formula	space group	system	theory	remark	result
intermetallic Pt2CuAl	No. 47	point defect Li_Cu, on 1 of 8 sublattice sites	r2SCAN meta-GGA	-	average DOS within approximately ±0.4 eV of the Fermi level 0.236 states/eV per atom
Ta8Cd2C4AsP	No. 44	-	DFT (PBEsol)	doubtful: it relaxed to a cell whose proportions differ from the given one's by over 8%	average DOS within approximately ±0.4 eV of the Fermi level 0.322 states/eV per atom; mixing energy relative to Ta4CdC2As and Ta4CdC2P in the P-6m2 structure 4.102 meV/atom
ZrPdNiSn	F-43m	Ta substituting for Zr, 1 in 8	r2SCAN meta-GGA	-	average DOS within approximately ±0.4 eV of the Fermi level 0.454 states/eV per atom
Si7C3Ge4	P1	Sn substituting for Si (site 6 of 7), 1 in 14	HSE06 hybrid DFT	-	average DOS within approximately ±0.4 eV of the Fermi level 0.036 states/eV per atom
W2Ru3Pt	P1	-	vdW-DF2	-	average DOS within approximately ±0.4 eV of the Fermi level 0.973 states/eV per atom
L21 TiCu2Al	-	point defect Ca_Ti, on 1 of 8 sublattice sites	HSE06 hybrid DFT	-	average DOS within approximately ±0.4 eV of the Fermi level 0.266 states/eV per atom
Ti2IrPtCu2Al2	No. 115	-	DFT (PBEsol)	-	average DOS within approximately ±0.4 eV of the Fermi level 0.533 states/eV per atom
intermetallic Li4Ba3Bi4	No. 12	-	r2SCAN meta-GGA	-	average DOS within approximately ±0.4 eV of the Fermi level 0.162 states/eV per atom
δ-Al3Ni2	P-3m1	Sb substituting for Al (6-fold site), 1 in 18	r2SCAN meta-GGA	-	average DOS within approximately ±0.4 eV of the Fermi level 0.246 states/eV per atom
palladium telluride Pd5Te	No. 65	-	r2SCAN meta-GGA	-	average DOS within approximately ±0.4 eV of the Fermi level 0.751 states/eV per atom
Sc3PTe	No. 11	-	vdW-DF	-	average DOS within approximately ±0.4 eV of the Fermi level 0.830 states/eV per atom
SrNiSi3	I4mm	Al substituting for Si (5-fold site), 1 in 27	optB88-vdW	-	average DOS within approximately ±0.4 eV of the Fermi level 0.334 states/eV per atom
hafnium cobalt germanide Hf4Co7Ge6	No. 229	point defect Ni_Co (6-fold site), on 1 of 14 sublattice sites	DFT (PBEsol)	-	average DOS within approximately ±0.4 eV of the Fermi level 0.543 states/eV per atom
uranium vanadium oxide UV2O6	No. 162	point defect Nb_V, 16.7% Nb doping	DFT (PBEsol)	doubtful	average DOS within approximately ±0.4 eV of the Fermi level 0.676 states/eV per atom; spin polarization around the Fermi energy 81.99 %
intermetallic Ni6AgIn4Bi	No. 44	point defect Au_Ni (site 1 of 2), on 1 of 18 sublattice sites	HSE06 hybrid DFT	-	average DOS within approximately ±0.4 eV of the Fermi level 0.350 states/eV per atom
intermetallic CoIrPt4Al8	No. 12	-	DFT-LDA	-	average DOS within approximately ±0.4 eV of the Fermi level 0.208 states/eV per atom
intermetallic VPd2Ag	No. 123	point defect Pt_Pd, on 1 of 16 sublattice sites	MS-B86bl	-	average DOS within approximately ±0.4 eV of the Fermi level 0.834 states/eV per atom
intermetallic Ca2ZrPd9	No. 123	neutral point defect Pd_i, supercell size: 24 atoms	DFT (PBEsol)	-	average DOS within approximately ±0.4 eV of the Fermi level 0.637 states/eV per atom
Ag2Cu3Al2	R3m	neutral Ag vacancy (next to 9 Ag and 3 Cu), 28-atom cell	r²SCAN+D3(BJ)	-	average DOS within approximately ±0.4 eV of the Fermi level 0.295 states/eV per atom
intermetallic Mg6In8Ga	No. 148	neutral point defect Vac_In (next to 1 Ga, 7 In and 5 Mg), supercell size: 30 atoms	DFT (PBEsol)	-	average DOS within approximately ±0.4 eV of the Fermi level 0.421 states/eV per atom
Zr5ZnSn3	P63/mcm	Hg substituting for Zn, 1 in 4	HSE06 hybrid DFT	-	average DOS within approximately ±0.4 eV of the Fermi level 0.586 states/eV per atom
Ti2Pt3Ni3	Pmmm	Hf substituting for Ti, 1 in 8	r2SCAN meta-GGA	-	average DOS within approximately ±0.4 eV of the Fermi level 0.492 states/eV per atom
intermetallic Ba5Sr4	No. 139	neutral point defect Sr_i, supercell size: 27 atoms	r²SCAN+SOC	-	average DOS within approximately ±0.4 eV of the Fermi level 1.399 states/eV per atom
intermetallic Ru4BeSn7	No. 74	dopants on mutually distant sites	TM	-	average DOS within approximately ±0.4 eV of the Fermi level 0.639 states/eV per atom
TaV3Mo4	Pmmm	Ti substituting for V (site 1 of 2), 1 in 12	DFT (PBEsol)	-	average DOS within approximately ±0.4 eV of the Fermi level 0.865 states/eV per atom
A15 V3Pd	Pm-3n	As substituting for Pd, 25% As	DFT (PBEsol)	-	average DOS within approximately ±0.4 eV of the Fermi level 1.037 states/eV per atom
epsilon-dititanium nitride	-	-	DFT (PBEsol)	-	average DOS within approximately ±0.4 eV of the Fermi level 0.504 states/eV per atom
intermetallic Mg5Ag6Al	No. 12	point defect Ga_Mg (site 3 of 3), on 1 of 10 sublattice sites	DFT (PBEsol)	-	average DOS within approximately ±0.4 eV of the Fermi level 0.265 states/eV per atom
intermetallic IrNiCu2Al4	No. 35	point defect Ag_Ir, on 1 of 4 sublattice sites	DFT (PBEsol)	-	average DOS within approximately ±0.4 eV of the Fermi level 0.289 states/eV per atom
intermetallic NpAl3	No. 221	point defect Nb_Np, on 1 of 8 sublattice sites	DFT (PBEsol)	not the ground state	average DOS within approximately ±0.4 eV of the Fermi level 1.437 states/eV per atom; spin polarization around the Fermi energy 65.27 %; net spin magnetic moment per cell 27.48 μ_B; maximum site-projected spin moment 3.373 μ_B
Ge2SbS3	P-1	neutral Ge vacancy (3-fold site), 36-atom cell	rVV10	-	average DOS within approximately ±0.4 eV of the Fermi level 0.277 states/eV per atom
perovskite Ti3AlC	-	point defect Ga_Al, on 1 of 8 sublattice sites	DFT-LDA	-	average DOS within approximately ±0.4 eV of the Fermi level 0.688 states/eV per atom